We ran MACE-MPA-0 (machine-learned potential) on Cd$_{6}$RuPtC$_{2}$ in P4/mmm and found that its formation energy from the elements is 0.92 eV per atom.